Calculated properties

## the third intermediate in the aqueous cleavage of the Si-O bond of Si(OH)3-OSi(CH3)3 (a cluster model of a silylated oxide or low-k film) by H3PO4, 3 further explicit waters, etchant at 1 mol/L, associative path; at this point: adduct
ωB97M-V/SMD//B3LYP-D4 results
Si-O Wiberg bond order (bond to the leaving group): 0.45
intrinsic atomic orbital charge on the central Si: 1.89 e
intrinsic atomic orbital charge on the leaving O: -0.84 e

## InGaZnO4 (R3m) with Zr on 4% of the In sites (4.9×10²⁰ cm⁻³), crystal with Ga and Zn in separate layers, periodic array of neutral dopants, at the undoped r2SCAN lattice, no spin-orbit coupling
LAK on r²SCAN geometries results
remark: the same calculation in HSE06 missed its lab check
Fermi level above the valence band edge: 2.761 eV
rise of the absorption edge: 0.785 eV
optical effective mass of the electrons: 0.362 m_e
unscreened plasma energy: 1.37 eV

## Y-O bond breaking by HF(aq) plus H₃O⁺(aq) in Y₂O₃ modeled as an YCl₂(H₂O)-OY(OH)₂(H₂O) cluster, microsolvated by 3 additional H2O, c(preassociated etchant) = 1 mol/L, entering ligand first adds to the metal center
ωB97M-V/SMD//B3LYP-D4 results
remark: this method missed its lab check; the metal has fewer neighbors than in many solids, so may react far more easily than its film; the metal may hold too few waters; ωB97M-V's barriers on metals are below measured ones; forms with a further bridge, which can be much lower, were left out
Gibbs energy barrier at 25 °C (largest rise from the reactants or any minimum reached first): 35.1 kJ/mol
log10 of the Eyring rate per bond in s⁻¹ (25 °C, 1 mol/L of preassociated etchant): 6.7

## gas-phase addition MoO₂(C5H7O2)2 + HI → MoO(C5H7O2)2(OH)I, acac: acetylacetonate
ωB97M-V//ωB97X-D3(BJ) results
remark: not checked against measurements
activation enthalpy at 298 K (from separated reactants, singlet path): 59.8 kJ/mol

## intermediate of the gas-phase ligand exchange Hf(N(CH3)2)4 + AlCl3 → Hf(N(CH3)2)3Cl + Al(N(CH3)2)Cl2, singlet state, old and new bonds both present
ωB97X-D3(BJ) results
Hf-N distance (bond that the reaction breaks): 2.27 Å
Hf-N Mayer bond order (bond that the reaction breaks): 0.53
Al-Cl distance (bond that the reaction breaks): 2.18 Å
Al-Cl Mayer bond order (bond that the reaction breaks): 0.87
Hf-Cl distance (bond that the reaction forms): 2.78 Å
Hf-Cl Mayer bond order (bond that the reaction forms): 0.36

## interstitial O near the interface of amorphous ZrO2 on amorphous Al2O3, 3.2 Å into the amorphous ZrO2 from interface 2, bonded to 2 O at charge +2, bonded to 3 Zr at charge -2
HSE06 hybrid DFT results
remark: one site in one model; this method missed its lab check; includes rebonding
mass-weighted displacement ΔQ between the charge states (0/-2): 9.2 amu^½ Å

## Ta₂N (P3̄1m), point defect Sb_N, lowest-energy inequivalent site, rich limits bounded by the elemental phases or spontaneous vacancy formation, competing compounds not considered
optB86b-vdW on r²SCAN geometries results
remark: not checked against measurements
solution energy (Ta-rich, Sb from bulk Sb): 6.91 eV
solution energy (N-rich, Sb from bulk Sb): 10.00 eV

## diamond (C), point defect Ag_C, N↑ − N↓ equivalent to 2 μB at q = +1 and 3 μB at q = 0
HISS results
remark: the spin is unsure
mass-weighted displacement ΔQ between the charge states (+1/0): 1.09 amu^½ Å
largest displacement of an atom between the charge states (+1/0): 0.09 Å

## wet chemical oxidation of the In-Sb bond in InSb (cluster model InCl₂(H₂O)-SbH₂) by aqueous Br₂, 3 more waters included explicitly, 1 mol dm⁻³ etchant, oxidation proceeds stepwise
LC-ωPBE-D3(BJ)/SMD//B3LYP-D4 results
remark: this method missed its lab check; includes the metal's uptake of water; the metal may hold too few waters
Gibbs energy of the reactant complex relative to the separated reactants (25 °C): 16.3 kJ/mol
Gibbs energy of the intermediate relative to the separated reactants (with the bond whole and no new group other than water on the metal after the oxidant has split, 25 °C): -198.1 kJ/mol
Gibbs energy of the product complex relative to the separated reactants (25 °C): -236.3 kJ/mol

## α-quartz SiO2 (P3221), Ge on Si's site next to interstitial Cu, charge +2, spin 1/2, about C1 symmetry, nucleus: O with 1 Si at 1.68 Å, 1 Ge at 1.78 Å and 1 Cu at 2.16 Å, 2.16 Å from the atom with the most spin
HSE06 hybrid DFT results
principal ¹⁷O hyperfine value (smallest in size): -21.1 MHz
principal ¹⁷O hyperfine value (middle in size): -21.2 MHz
principal ¹⁷O hyperfine value (largest in size): -44.6 MHz
core-polarization part of the isotropic ¹⁷O hyperfine coupling: 5.58 MHz

## ScAl (Pm3̄m), point defect Bᵢ, p(B₂H₆) = p(H₂) = 1 bar, assuming no compound formation
r2SCAN meta-GGA results
remark: not checked against measurements; beyond the dilute limit, so only a formal value
log10 of the solubility in B atoms per host atom (400 °C): -1.4
log10 of the solubility in B atoms per host atom (800 °C): 1.2

## GaN (P63mc), B on Ga's site at the threading screw (c-type) dislocation, Burgers vector [0001], line along [0001], lowest core structure found, one defect per 10.4 Å of line
r2SCAN meta-GGA results
remark: this method missed its lab check in Si; the core shifts or is rebuilt, so it depends on the defects' spacing
binding energy to the dislocation (positive if they attract, Fermi level at mid-gap, charge +2 at the core and 0 in the bulk): 2.17 eV
binding energy to the dislocation (positive if they attract, charge 0): 2.02 eV

## Al-terminated NiAl(100) with an adlayer of CO, A = 1.0 nm²
optB88-vdW//rev-vdW-DF2 results
remark: not checked against measurements; at best metastable in rev-vdW-DF2; a forced packing, past saturation
mean adsorption energy per adsorbate (negative if bound) (14.1 per nm²): -0.68 eV
mean adsorption energy per adsorbate (negative if bound) (16.1 per nm²): -0.38 eV

## adsorbate-free Ge(001)-(2x1), band of the rock of CH3 bonded to Si (mixed with the wag of SiH2 bonded to C and Ge; 2 modes per cell) at the reacting site after the step SiH3CH3(g) → SiH2CH3* + H* (at the two atoms of one dimer (bare Ge and bare Ge)), simulation cell of 2.6 nm²
rev-vdW-DF2 results
remark: the product may have lower forms
harmonic wavenumber (intensity-weighted mean): 831 cm-1

## amorphous-phase HfSiO₄, reaction Si-O + H2S → Si-SH + H-O of one molecule with one Si-O bond, one selected 1.61 Å bond with a low TS and a low product, the attacked Si bonded to 4 O, the leaving O bonded to 1 Si and 1 Hf at 137° to the bond
r²SCAN+rVV10 results
remark: a learned potential made the glass; other bonds change too; the attacked bond doesn't fully break
zero-point correction to the reaction energy (from the free gas and the empty glass): 0.14 eV

## interstitial hydrogen near the interface of an Al₂O₃ layer on In-terminated InP(001), 1.7 Å into the InP from interface 2, the lower cation-terminated (001) face of InP against Al2O3, bonded to 1 P at charge +1, bonded to 1 P at charge -1, Fermi level at the VBM of InP, against H2 molecules
HISS results
remark: one site in one model; not checked against measurements
formation energy (charge +1): -0.92 eV
formation energy (charge 0): 0.90 eV

## In₂O₃ with an amorphous structure, O atom (bonded to 4 In; 3.06 Å from the defect) at an O vacancy holding one H (charge +1; as H on metal; the missing O was bonded to 4 In; nearest metals In at 2.0 Å, In at 2.1 Å, In at 2.2 Å, In at 2.9 Å and In at 3.5 Å)
HSE06 on r²SCAN geometries results
remark: such values missed their lab check; a learned potential made the glass
quadrupole coupling C_Q of ¹⁷O: 1.89 MHz

## NbSi₂ (P6₂22), Hᵢ–V_Nb pair
r2SCAN meta-GGA results
relaxation volume (243-site supercell): -2.7 Å³
distance from the defect atom to the nearest Si atom: 1.77 Å
distance from the H defect atom to the center of the vacant site: 1.71 Å
Bader charge of the H defect atom: -0.54 e

## amorphous Si₂N₂O with surface concentrations [NH₂] = 1.7 nm⁻², [OH] = 3.4 nm⁻² and [NH] = 3.4 nm⁻², etch step (*NH)2(*O)Si(OH) + H2O(g) → (*NH)(*O)Si(OH)2 + *NH2 (H2O breaking the Si-N back bond, with a neighbouring group of the surface as the proton's relay), reacting Si: initial d(Si-O) = 1.62, 1.66 Å, d(Si-N) = 1.70, 1.73 Å, 1.73 Å bond broken, 1.18 nm² supercell
HSE06-D3(BJ)//r²SCAN+rVV10 results
remark: not checked against measurements; its edge-sharing tetrahedra may be unusually reactive; one patch of a glass that a learned potential made; one site of one small amorphous model; the surface is metastable, as it has a lower form
reaction energy (from the separated reactants to the product): -0.71 eV

## polar o-phase HfO₂ (Pca21, No. 29) with S at an anion-site fraction of 1.56%, mechanically free Hf₃₂O₆₃S cell, single-domain switching, spacer layers turning polar and polar layers nonpolar
r²SCAN+rVV10 results
volume per cation site (at the transition state): 35.38 Å³
theoretical band gap (at the transition state): 4.5 eV

## the reaction Rh(C2H4)2(acac)* + H* → Rh(C2H4)2* + Hacac* on Rh(111) precovered with 10.2 H per nm², 1.57 nm² cell, Hacac: acetylacetone (enol), acac: acetylacetonate
RPBE//rev-vdW-DF2 results
remark: only an estimate, as no saddle converged; the clean surface's cell may differ in width; the clean surface's value is doubtful
energy of the transition state less that on the clean surface, both relative to the gas: 0.56 eV

## fluorinated α-Al2O3(0001), with 15.3 F per nm², ligand transfer F* + SiCl(CH3)3 → Cl* + SiF(CH3)3, which hands Cl to a top Al atom (originally bonded to 3 O and 3 F), 1.37 nm² cell
ωB97M-V//r²SCAN+rVV10 results
remark: not checked against measurements; a surface atom is also pulled from its site
reaction energy (from the separated reactants to the adsorbed products, before desorption): 1.37 eV

## diffusive transport of aluminum in the bulk of molybdenum
r2SCAN meta-GGA results
remark: this method missed its lab check
energy of the substitutional Al above the most stable state of Al there: 0.00 eV
energy of the pair of substitutional Al and a vacancy on Mo sites above the most stable state of Al there: 2.97 eV

## HfZrO₄ (Pc), Y_Zr–V_O pair, O position, neighbour shell 1 Hf + 2 Zr averaging 2.11 Å, spin moment 0 μB at q = +1, 1 μB at q = 0
r2SCAN meta-GGA results
mass-weighted displacement ΔQ between the charge states (+1/0): 3.03 amu^½ Å
largest displacement of an atom between the charge states (+1/0): 0.24 Å

## F/Si(100)-(2×1) (1 ML, one F per dimer atom), O atom (bonded to C and Al, and to Si of the surface) of intact adsorbed AlMe2(OiPr), adsorbate coverage of 0.85 per nm²
PBEsol ΔSCF on r²SCAN+rVV10 geometries results
remark: its lab check passed, but had no case like this; at best metastable, as a reacted form is lower
core-level O 1s binding energy (from the vacuum level of the adsorbate-free surface, calibrated to one measured line): 538.87 eV

## bare monoclinic WO3(001), etch step *W + *OH + HF(g) → *W-F + H2O(g) (HF turning OH into H2O; once the site has reacted with 1 HF), 1.08 nm² cell
transition-state theory on HSE06-D3(BJ)//r²SCAN+rVV10 results
remark: not checked against measurements; the barrier may be largely the molecule's release from another site; the products lie above the transition state
log10 of the rate of crossing the barrier in s⁻¹ (from the gas at 1 Torr, per free site, 600 °C): 4.6

## amorphous-phase Nb₂O₅, one H2O molecule, transition-state structure in one cell's limiting constriction, whose centre lies 1.93 Å from the nearest atom of the undistorted network, shortest contact 1.69 Å from guest H to host O
r²SCAN+rVV10 results
remark: a learned potential made the glass; for the intact gas, which may also react with the glass
Bader charge of the molecule: 0.06 e
longest bond length in the molecule: 0.981 Å
largest displacement of an atom of the glass: 0.46 Å
strain energy of the glass: 1.20 eV

## a-In-Ga-O (cation ratio In:Ga = 1:2), O atom (bonded to 1 In and 2 Ga; 3.53 Å from the defect) at an O vacancy holding one H (charge +1; as H on metal; the missing O was bonded to 1 In and 2 Ga; nearest metals Ga at 1.8 Å, Ga at 1.9 Å, In at 2.1 Å, Ga at 3.0 Å and Ga at 3.3 Å)
HSE06 on r²SCAN geometries results
remark: such values missed their lab check; a learned potential made the glass
quadrupole coupling C_Q of ¹⁷O: 5.57 MHz

## a-In-Zn-O (cation ratio In:Zn = 1:3), hydroxyl's O at interstitial H (charge +1)
HSE06 ΔSCF on r²SCAN geometries results
remark: a learned potential made the glass; without the cell's charged background, about 0.2 eV higher per unit of positive charge; some sites include a lasting rearrangement of the glass
core-level O 1s binding-energy shift (relative to its element's mean in the defect-free film, mean over 31 sites): 1.49 eV
core-level O 1s binding-energy shift (relative to its element's mean in the defect-free film, lowest of 31 sites): 0.78 eV
core-level O 1s binding-energy shift (relative to its element's mean in the defect-free film, highest of 31 sites): 2.64 eV
core-level O 1s binding-energy shift (relative to its element's mean in the defect-free film, mean over the 6 sites where it's bonded to 2 In and 1 Zn): 1.44 eV
core-level O 1s binding-energy shift (relative to its element's mean in the defect-free film, mean over the 4 sites where it's bonded to 1 In and 1 Zn): 0.90 eV
core-level O 1s binding-energy shift (relative to its element's mean in the defect-free film, mean over the 8 sites where it's bonded to 1 In and 2 Zn): 1.76 eV

## rutile SnO₂ with 1.6 substitutions per nm² (2 F for one O) on its originally clean (110) facet, reaction O(surface) + 2 HF(g) → 2 F(surface) + H2O(g), cell area 1.29 nm²
RPA@PBEsol//r²SCAN+rVV10 results
remark: not checked against measurements; sensitive to the slab's thickness
mean reaction energy (from zero up to this coverage): -1.92 eV

## HF-mediated Zr–O bond scission in the ZrO₂ model cluster Zr(OH)₃-OZr(OH)₃ in water, 1 further explicit water, etchant at 1 M, pathway in which the metal is attacked first by the new group
PBE0-D3(BJ)/SMD//B3LYP-D4 results
remark: this method missed its lab check; rough, as its top isn't a saddle; the metal has fewer neighbors than in many solids, so may react far more easily than its film; the metal may hold too few waters; ωB97M-V's barriers on metals are below measured ones; forms with a further bridge, which can be much lower, were left out
Gibbs energy barrier at 25 °C (largest rise from the reactants or any minimum reached first): 49.4 kJ/mol
log10 of the Eyring rate per bond in s⁻¹ (25 °C, 1 mol/L of etchant): 4.1

## C on Si's site with added H near the interface of nitrided SiO2 on the polar faces of 4H-SiC, 0.7 Å from interface 1 into the 4H-SiC, Si-face (0001) 4H-SiC in contact with nitrided SiO₂
HSE06 hybrid DFT results
remark: one site in one model; one charge is only metastable; the passivant doesn't stay bonded at the defect; its depth differs with its charge; this method missed its lab check
transition level above valence band of 4H-SiC (+3/+2): -0.68 eV
transition level above valence band of 4H-SiC (+3/+1): -0.83 eV
transition level above valence band of 4H-SiC (+2/+1): -0.98 eV